When the recoil ejection of W from the surface of initially clean W(110) with 1.2 H atoms added per nm² (kick along the outward normal to W, 10 W-W and 1 W-H bonds to the surface, 1.10 Å below the highest atom, 0.85 nm² cell at 0 K) is calculated with r2SCAN+rVV10 on r2SCAN geometries (remark: the same calculation in r2SCAN missed its lab check on differences between elements' cohesive energies; the free atom's calculated spin isn't the real one's), the frozen-atom removal energy (to take neutral W far away with every atom frozen) is 10.43 eV.